At the rev-vdW-DF2 level, CoCp(CO)2 adsorbed on Si-terminated CoSi2(111) precovered with 8.1 H per nm² (slab cell with a surface area of 1.49 nm²) (remark: this method missed its lab check on clean surfaces; the layer has a lower arrangement that the search missed) shows an adsorption energy, with more negative values meaning stronger binding of -1.39 eV. At the hybrid DFT (HSE06) level, a Sr atom occupying a Mg lattice site in ordered Mg0.125Zn0.875Se (space group F-43m) (ordered alloy) shows a single stable charge state of the dopant of 0.00 e. At the r2SCAN+rVV10 level, an isolated Ni adatom at the B-type step (triangular microfacet) on Ir(111) shows a closest Ir contact distance at the base of the step of 2.40 Å, a Bader charge at the step's foot of 0.33 e and an absolute Hirshfeld spin moment at the foot of the step of 0.83 Bohr magnetons. According to r2SCAN + transition-state theory with a kT/h prefactor, a regular Hf–O bond near the HfSiO4/Si(001) interface (1.4 Å into the amorphous HfSiO4 from interface 1, the upper (001) face of Si against HfSiO4, total charge 0, reaction: Hf-O + H2O → Hf-OH + H-O) (remark: one path at one site in one model; the bonds that change differ from those named; not checked against measurements) has a common logarithm of the forward rate coefficient in s⁻¹, with zero-point correction, at 125 °C of -8.8, a common logarithm of the forward rate coefficient in s⁻¹, with zero-point correction, at 400 °C of 0.3, a log10 of the ZPE-corrected reverse rate constant in s⁻¹ at 125 °C of 6.8 and a log10 of the ZPE-corrected reverse rate constant in s⁻¹ at 400 °C of 9.5. At the HSE06 ΔSCF on r2SCAN+rVV10 geometries level, a surface Y atom (bonded to 5 O, and to O of the adsorbate; 1.4 Å below the adsorbate-free surface's top heavy atom) beside reacted acetylacetone (enol) (split into C5H7O2 (on Y) and H (on O)) on fluorinated bixbyite Y2O3(111), with 3.1 bridging F per nm² (coverage 0.52 per nm²) (remark: its lab check passed, but had no case like this; other products may be lower; less sure for a transition metal in a compound) shows an Y 3d5/2 chemical shift referenced to the substrate's own Y 3d5/2 line of 0.47 eV. According to LAK on r2SCAN geometries, an O atom (of a hydroxyl; neighbours Ga at 1.84 Å (which has 4 O), Zn at 2.08 Å (4 O); H at 0.981 Å; 0.98 Å from the defect) at interstitial H (charge +1; as a hydroxyl; nearest metals Ga at 2.4 Å, Zn at 2.5 Å, Ga at 3.0 Å, Ga at 3.1 Å and Ga at 3.2 Å) in amorphous gallium zinc oxide with an atomic Ga:Zn ratio of 5:1 (remark: such values missed their lab check; a learned potential made the glass) has a ¹⁷O C_Q of -6.09 MHz and an EFG tensor asymmetry of 0.60. According to r2SCAN-D4/SMD//B3LYP-D4 with 12 explicit outer waters, the reaction [Ni(NH2OH)(H2O)5]²⁺ ⇌ [Ni(NH2OH)(OH)(H2O)4]⁺ + H⁺ in aqueous solution (ligand, in any protonation state: hydroxylamine) (remark: the same calculation in ωB97M-V/SMD missed its lab check; the method's mean absolute error on like measurements is 2.6 log units) has an acidity constant pK_a at 25 °C of 3.8. According to transition-state theory on rev-vdW-DF2//r2SCAN+rVV10, the reaction SiCl3CH3(g) → SiCl2CH3* + Cl* (dissociative adsorption) at the two atoms of one dimer (bare Si and bare Si) on 3C-SiC(001)-2×1, otherwise covered with H (in-plane supercell area 1.52 nm²) (remark: r2SCAN+rVV10 missed its lab check on barriers) has a log10(rate/s⁻¹) per free site from the gas at 1 Torr, 1100 °C of 1.7, a log10(rate/s⁻¹) per free site from the gas at 1 Torr, 1350 °C of 1.6, a log10(rate/s⁻¹) per free site from the gas at 1 Torr, 1600 °C of 1.6, a log10 of the rate constant in s⁻¹ from the adsorbed state at 1100 °C of 11.3 and a log10 of the rate constant in s⁻¹ from the adsorbed state at 1350 °C of 11.3. According to binary-encounter-Bethe (BEB) theory on G0W0 levels//ωB97X-D3(BJ), gaseous InH2Me (name: dihydrido(methyl)indium) (remark: this method missed its lab check) has a peak electron-impact total ionization cross section (TICS) of 8.66 Å². At the DFT (LDA) level, the AbC AcB structure of the antiparallel (AP) bilayer with MgBr2 above SnSe2 (stacking written from the bottom layer up, anion sites capitalized, lattice mismatch fully accommodated by strain) (remark: not checked against measurements) shows an absolute VBM position (referenced to the vacuum above) of -5.932 eV and an EC − E_vac,top of -5.227 eV. At the CCSD(T)//ωB97X-D3(BJ) level, gaseous Ga(NHMe)3 (name: tris(methylamido)gallium) (remark: not checked against measurements) shows an IE_ad of 7.97 eV. At the r2SCAN+rVV10//rev-vdW-DF2 level, the sublimation Ga2(C4H7O3)2(Me)4(s) → Ga2(C4H7O3)2(Me)4(g) (C4H7O3 has SMILES COC(=O)C(C)[O-]) (molecular solid, SG P21, 2 f.u./primitive cell) (remark: the same calculation in rev-vdW-DF2 missed its lab check on differences between like compounds) shows a static sublimation energy without vibrational contributions of 127.1 kJ mol⁻¹ and a ΔH_sub(298 K) of 122.4 kJ mol⁻¹. According to HSE06 band edges on the r2SCAN+rVV10 line-up, a shorted MIM structure with nickel-terminated NiAl(001) plates and a (001)-oriented P4mm PbZr0.5Ti0.5O3 insulator (16 cation planes thick, ending in (Zr,Ti)O2 below and PbO above, ordered alloy, CsCl-type NiAl strained to fit the film, abrupt single-domain model, polarized away from the top interface) (remark: this method missed its lab check; carriers spilled into the film in r2SCAN+rVV10, so barriers and fields reflect a pinned band edge, not the interface) has a Φn (P pointing away from the interface) of 1.92 eV, an electron barrier Φe at the interface with positive bound polarization charge of 0.15 eV, a depth of the valence-band maximum below the electrode Fermi level (P away from the interface) of 1.64 eV and a Φp (P pointing toward the interface) of 3.41 eV. According to r2SCAN+rVV10, the reaction O-SiHCl2* + OH → O-SiHCl(OH)* + Cl (ligand's substitution by a radical; following O-H* + SiHCl3 → O-SiHCl2* + HCl; the grafted Si is bonded to one O of the surface) on α-cristobalite SiO2(101) surface with a single-silanol density of 4.9 nm⁻² (in-plane supercell area 1.63 nm²) (remark: not checked against measurements) has a reaction energy from separated reactants to separated products of -1.09 eV, a product-complex energy relative to the separated reactants (products adsorbed, not yet desorbed) of -1.16 eV and an energy of desorption of the gaseous product of 0.07 eV. According to rev-vdW-DF2, HCOO adsorbed on the Ru(10-15) surface with 1.8 preadsorbed acetylacetonate ligands per nm² (1.69 nm² cell, acac: acetylacetonate) (remark: this method missed its lab check on clean surfaces; the clean surface's cell may differ in width) has a ΔE_ads relative to the clean surface (positive = weaker adsorption) of -0.18 eV. According to RPBE//r2SCAN+rVV10, the removal of one surface atom as InCl(g) on Cl-covered InP(110) at a coverage of 10.9 Cl atoms/nm², starting from the clean surface (1.47 nm² slab cell) (remark: not checked against measurements; a rebuilt layer, which a real surface needn't reach; an upper bound) has a ΔE_removal at the most favorable site found, with any ligands drawn from the surface of 0.77 eV.